Simulation summary

niobium-doped monoclinic ZrO$_{2}$, S.G. P21/c, cation-site fractions 12.5% Nb and 3.12% compensating vacancies, stress-free, one quasi-random Zr27Nb4O64 cell
functional: r2SCAN+rVV10
remark: not checked against measurements
computed electronic band gap (counting any defect levels): 3.54 eV

gaseous W(CO)5(CNMe)⁺, doublet, cation of: pentacarbonyl(methyl isocyanide)tungsten
functional: ωB97X-D3(BJ)
highest Hirshfeld spin population among the CO ligands: 0.11
Hirshfeld spin population on the methyl isocyanide ligand: 0.07

InGaZnO4 (P2/m), vacancy of Zn, with its cations ordered, net spin 1 μB at charge +1 and 0 μB at charge 0
functional: DD-r2SCAN
remark: one charge is never the lowest (negative U); such barriers missed their lab check, and real ones can be far lower
classical electron-capture energy barrier from the crossing of the configuration-coordinate curves, initial charge +1: 0.05 eV
non-radiative electron-capture barrier by Marcus theory, starting from charge state +1: 0.07 eV
nonradiative hole capture barrier in the Marcus approximation, charge state 0 before capture: 0.02 eV

α-germanium selenide, Ge-site Y, with the pure elements as reservoirs
functional: HSE06 hybrid DFT
remark: a hybrid suits this metal reservoir poorly; not checked against measurements
defect formation energy with E$_{F}$ halfway between the VBM and CBM: -3.68 eV
energetically most favorable charge state, Fermi level halfway between VBM and CBM: 1 e
formation energy at the VBM for charge state +1: -4.36 eV

antipolar orthorhombic (Pbca) HfO2 with Sr on 3.12% of the cation sites and compensating vacancies on 1.56% of the O sites, clamped to the polar phase's (001) plane at -1% biaxial strain, in its own lowest orientation, one quasi-random Hf31SrO63 cell
functional: r2SCAN+rVV10
average volume per cation: 32.89 Å^3
average biaxial film stress σ$_{f}$ (compressive negative): -3.2 GPa

aqueous [Co(C10H12N2O8)(H2O)]²⁻, capped trigonal prismatic, quartet, ligand bound by 2 amine N and 4 carboxyl O; ligand, in any protonation state: ethylenediaminetetraacetate
functional: B3LYP-D4/C-PCM with no outer waters
bond distance d(O–H) for the H with the most positive atomic charge: 0.970 angstrom
zero-point energy correction: 686.0 kJ/mol
CN_Co: 7

gas-phase reaction Y(dmap)3 → Y(dmap)2 + dmap, dmap: 1-dimethylamino-2-propoxo
functional: a collision-limit estimate on ωB97M(2)//PBE0-D3(BJ)
remark: not checked against measurements; the functionals disagree widely
log10 of an upper bound on the high-pressure rate constant in s⁻¹ at 200 °C: -38.0
log10 of an upper bound on the high-pressure rate constant in s⁻¹ at 300 °C: -27.6
log10 of an upper bound on the high-pressure rate constant in s⁻¹ at 400 °C: -20.3

(Zn, Zr) co-doped layered hexagonal AlN with 25% Zn and 25% Zr on the cation sites, layers held flat, stress-free, one quasi-random Al24Zn12Zr12N48 cell
functional: DFT-LDA
remark: not checked against measurements
a: 3.427 angstrom
lattice parameter c: 4.371 angstrom

Si(111):H with one H per top Si, etch step (*Si)SiF3 + HF(g) → *SiH + SiF4(g) (HF breaking the last Si-Si back bond), 1.15 nm² cell
functional: ωB97M-V//r2SCAN+rVV10
remark: not checked against measurements
initial-state adsorption energy E$_{ads}$ (negative values indicate binding): -0.21 eV
E$_{rxn}$, isolated reactants to isolated products: -1.23 eV
reaction energy before product desorption, relative to the separated reactants: -1.35 eV
energy of the desorbed gaseous product relative to its adsorbed state: 0.12 eV

*C$_{2}$H$_{6}$ → *C$_{2}$H$_{5}$ + *H over Mo(111)
functional: RPBE//rev-vdW-DF2
remark: the reactant is unbound in this method, so this means little
activation energy from the adsorbed reactant: 0.78 eV

gas-phase reaction As(OMe)3 → AsH(OMe)2 + HCHO
functional: transition-state theory on ωB97M(2)//PBE0-D3(BJ)
remark: not checked against measurements
log10 k∞ (s⁻¹) at 200 °C: -12.6
log10 k∞ (s⁻¹) at 300 °C: -8.2
log10 k∞ (s⁻¹) at 400 °C: -5.0

isolated neutral Ga–Pb diatomic system, lowest electronic state found
functional: scalar-relativistic r2SCAN
highest occupied molecular orbital energy at a separation of 1.4 Å: -5.36 eV
highest occupied molecular orbital energy at a separation of 1.5 Å: -5.18 eV
highest occupied molecular orbital energy at a separation of 1.6 Å: -5.02 eV
highest occupied molecular orbital energy at a separation of 1.8 Å: -4.74 eV
highest occupied molecular orbital energy at a separation of 2 Å: -4.48 eV
highest occupied molecular orbital energy at a separation of 2.2 Å: -4.52 eV